Compound	Symmetry	Case	Functional	Remark	Result
a single Mo adatom at a close-packed step, with Si in every second site of its edge, of Mo(110)	-	-	transition-state theory on RPBE with r2SCAN+rVV10's prefactor	the same calculation in r2SCAN+rVV10 missed its lab check on barriers; the adatom is metastable, as it's lower once it enters or rearranges the surface; the added element's arrangement is assumed	on-terrace surface-diffusion hopping rate per path at 25 °C 270 s⁻¹; on-terrace surface-diffusion hopping rate per path at 100 °C 26000 s⁻¹; on-terrace surface-diffusion hopping rate per path at 250 °C 4.7e+06 s⁻¹; on-terrace surface-diffusion hopping rate per path at 400 °C 8.3e+07 s⁻¹
rock salt Al0.75Sc0.25N with P on 8.33% of the anion sites	-	stress-free, one quasi-random Al36Sc12P4N44 cell	r2SCAN+rVV10	this method missed its lab check	energy above the wurtzite phase 293.7 meV per formula unit
gas-phase reaction TiCl2(OH)2 → TiCl(OH)2 + Cl	-	-	CCSD(T)//PBE0-D3(BJ)	-	bond strength as the dissociation enthalpy at T = 298 K 389.7 kJ mol⁻¹
dissociation of adsorbed CH₃C(CH₃)OH into adsorbed CH₃C(CH₃)O and H on Cu(111)	-	-	optB88-vdW//rev-vdW-DF2	not checked against measurements	reaction energy relative to isolated adsorbed species, without coadsorbate interactions -0.54 eV
N1 Ti1	Fm3̄m	ruthenium diffusion via vacancies, on the N sublattice, in a pair with one N vacancy	optB86b-vdW on r2SCAN geometries	not checked against measurements; activation energies built on it missed their lab check	3D migration barrier 2.77 eV; energy of the highest solute–vacancy exchange transition state above the lowest-energy solute–vacancy pair 0.58 eV
Cu in place of one Ru atom 0.2 Å below the Ru/Si-terminated CsCl-type RuSi(110) surface	-	-	BEEF-vdW on rescaled rev-vdW-DF2 geometries	the same calculation in rev-vdW-DF2 missed its lab check on pure metals	substitution energy of Cu for Ru relative to bulk Cu and bulk Ru 1.06 eV; impurity segregation energy, E(this site) − E(same site type 4.2 Å deep) -1.22 eV
model ruthenium native oxide, disordered RuO₂ on Ru(0001), OH density 3.8 per nm²	-	full inhibitor layer of aniline (bound by aniline + OH* → C6H6N* + H2O), inhibitor coverage 3.8 nm⁻² (molecules), 1.57 nm² cell	r2SCAN+rVV10	one patch of a glass that a learned potential made; sensitive to the site; the layer with a gap isn't in its best packing	maximum gap diameter in the layer after loss of its most weakly bound molecule 3.6 Å
Fd-3m silicon host with indium impurities at 3.12% occupancy of the Si site (1.5×10²¹ cm⁻³)	-	periodically repeated neutral dopants, lattice constants fixed at the undoped r2SCAN values, no SOC	TASK on r2SCAN geometries	not checked against measurements	shift of the lowest VBM sublevel (doped − undoped) -0.947 eV; lowest-sublevel spectral weight of the split valence band edge Ev 14 %; ΔE on doping of the 2nd-lowest split VBM level 0.328 eV; spectral weight of the second-lowest sublevel of the split valence band edge 83 %
amorphous SiO2 with 4.1 F per nm²	-	reaction F* + MoCl5 → Cl* + MoFCl4, 1.45 nm² cell	r2SCAN+rVV10	one patch of a glass that a learned potential made; the slab has a lower form	newly formed Cl-Si bond length in the product 2.02 Å
melt-quenched amorphous InGaZnO₄ (quench rate 3 K/ps)	-	Ga atom (bonded to 4 O; 2.54 Å from the defect) at interstitial H (charge +1; as a hydroxyl; nearest metals Ga at 2.5 Å, Ga at 2.5 Å, In at 2.7 Å, In at 2.7 Å and In at 3.0 Å)	r2SCAN	not checked against measurements; a learned potential made the glass; without the cell's charged background, about 0.2 eV higher per unit of positive charge; with the core hole its sign may differ	Ga 1s XPS binding energy shift (initial-state approximation) referenced to the mean of all Ga sites in the defect-free film -0.01 eV; Ga 1s binding energy shift in the initial-state approximation, relative to the same atom without the defect 0.11 eV
bare Rh(111)	-	Cl atom (bonded to Hf, and to Rh of the surface; one of 3 alike) of intact adsorbed HfCl4, coverage 1.01 per nm²	r2SCAN on r2SCAN+rVV10 geometries	-	net Bader charge of the chlorine atom in the ground state -0.55 e; Bader charge of Cl with the core hole (hole charge included) -0.02 e; core-hole-induced increase in the adsorbate's Bader electron count (overestimates CT) 0.59; initial-state Cl 2p3/2 CLS range over like atoms (max − min) 0.15 eV
Gd-doped wurtzite GaN with Gd on 8.33% of cation sites	-	fully relaxed, single Ga₄₄Gd₄N₄₈ SQS	r2SCAN+rVV10	-	effective coordination of Ga atoms 4.0; mean bond length at Ga sites 1.953 Å; effective coordination of Gd atoms 4.0; mean bond length at Gd sites 2.229 Å; effective coordination of N atoms 3.8; mean bond length at N sites 1.961 Å
electron-induced dipolar dissociation of gaseous GeCl(NH₂)₃ into Cl⁻ and Ge(NH₂)₃⁺	-	-	B2GP-PLYP-D3(BJ)//ωB97X-D3(BJ)	not checked against measurements	thermodynamic threshold energy at 0 K 6.74 eV
Si(100)-(2×1), with one OH and one H on each dimer, and every OH on the same side of the row	-	C atom (in C2H4O2; bonded to 2 O and C, and to Si of the surface) of reacted acetic acid (inserted into a surface Si-Si bond), coverage 0.85 per nm²	PBEsol ΔSCF on r2SCAN+rVV10 geometries	other products may be lower	C 1s XPS peak position on a binding-energy scale zeroed at the adsorbate-free surface's vacuum level and calibrated with one measured line 291.74 eV
Hf1 N1	Fm3̄m	oxygen trapped by the hafnium vacancy, O coordinated by 3 Hf and 4 N	r2SCAN	-	smallest ħω of the three localized O modes in a rigid host lattice 62 meV; intermediate ħω of the three localized O modes in a rigid host lattice 80 meV; ħω_max of the three O modes (fixed host) 80 meV
Ge	Fd3̄m	uniaxial tension along [100] superimposed on a constant hydrostatic pressure of 4 GPa, other stress components relaxed, stress and strain relative to the hydrostatic state	r2SCAN	not checked against measurements	theoretical tensile strength, taken at the first true-stress peak 20.6 GPa; engineering strain corresponding to the ideal tensile strength 25 %
TiF₂ adsorbed on silicon-terminated C54-TiSi₂(111) after deposition of 8.8 at./nm² of silicon	-	1.36 nm² of surface per periodic cell	rev-vdW-DF2	this method missed its lab check on clean surfaces	formation energy relative to Ti(s), HF(g) and H₂(g) -3.79 eV; ΔΔE_ads vs. clean surface (positive = weaker binding) -0.26 eV
β-ZrF₄ (100) surface	-	reaction ZrBr3* + F* → Zr vacancy + ZrFBr3(g) at a top Zr atom (originally bonded to 6 F), simulation cell with a 1.54 nm² cross-section parallel to the surface	rev-vdW-DF2//r2SCAN+rVV10	not checked against measurements; a state may be metastable	energy cost of releasing the etch product from the surface into the gas phase 1.86 eV
Ruddlesden–Popper (RP) compound Ba₄Zr₃O₁₀	-	I4/mmm symmetry, relaxed to zero stress, a ≤ b along the ideal RP parent axes	PBEsol on r2SCAN+rVV10 geometries	not checked against measurements	average a-axis dynamical effective charge of oxygen -2.86 e; ⟨Z*bb⟩ of O -2.86 e; average c-axis Born charge of oxygen -2.86 e
an isolated pair of neutral Mo and Au atoms	-	lowest electronic state found, spin-unrestricted	scalar-relativistic r2SCAN	-	spin-squared expectation value ⟨S²⟩ at 0.8 Å 8.76; spin-squared expectation value ⟨S²⟩ at 0.9 Å 8.76; spin-squared expectation value ⟨S²⟩ at 1 Å 8.76; spin-squared expectation value ⟨S²⟩ at 1.1 Å 3.77; spin-squared expectation value ⟨S²⟩ at 1.2 Å 3.76; spin-squared expectation value ⟨S²⟩ at 1.3 Å 3.76
w-AlN(0001) capacitor (Pt(111) electrodes, shorted, V = 0)	-	8 cation planes in the film, lattice mismatch taken up by straining the fcc platinum, sharp-interface monodomain model	TASK on r2SCAN+rVV10 geometries	the same calculation in HSE06 missed its lab check; an electrode reconstructed	conduction-band offset from the electrode Fermi level (P away from the interface) 4.39 eV; electron barrier height for polarization directed toward the interface 4.40 eV; hole barrier Φh at the interface with negative bound polarization charge 1.61 eV; hole Schottky barrier height with polarization pointing toward the interface 1.61 eV
an isolated pair of neutral Ne and V atoms	-	lowest electronic state found	scalar-relativistic r2SCAN	-	energy gap between the two lowest electronic configurations found at 1.8 Å 0.48 eV; energy gap between the two lowest electronic configurations found at 2 Å 0.42 eV; energy gap between the two lowest electronic configurations found at 2.2 Å 0.28 eV; energy gap between the two lowest electronic configurations found at 2.4 Å 0.18 eV; energy gap between the two lowest electronic configurations found at 2.6 Å 0.12 eV
Ca1 In2 Pd1	Cmcm	r2SCAN-optimized geometry with lattice parameters a < c < b	HSE06 + Boltzmann transport with a constant mean free path	the same calculation in r2SCAN missed its lab check; a component's sign depends on the scattering that is assumed	ordinary Hall coefficient for B ∥ a and ωcτ ≪ 1 at 295 K (RH < 0 for electrons) -0.719 ×10⁻¹⁰ m³/C; initial slope dρ_H/dB of the ordinary Hall resistivity for B ∥ b at 295 K (negative if electron-like) 4.21 ×10⁻¹⁰ m³/C; low-field ordinary RH (295 K, H ∥ c) -0.728 ×10⁻¹⁰ m³/C; directionally averaged low-field Hall coefficient R0 at T = 295 K 0.919 ×10⁻¹⁰ m³/C
CH₃C-covered Si-terminated TaSi₂(101̄2)	-	1.53 nm² of surface per periodic cell	rev-vdW-DF2	the surface itself rearranges	Φ(θ = 7.9 nm⁻²) 3.68 eV; adsorbate Bader charge, averaged over the adlayer, at 7.9 adsorbates/nm² -1.60 e; Φ(θ = 8.5 nm⁻²) 3.66 eV; adsorbate Bader charge, averaged over the adlayer, at 8.5 adsorbates/nm² -1.53 e; Φ(θ = 9.8 nm⁻²) 3.66 eV; adsorbate Bader charge, averaged over the adlayer, at 9.8 adsorbates/nm² -1.61 e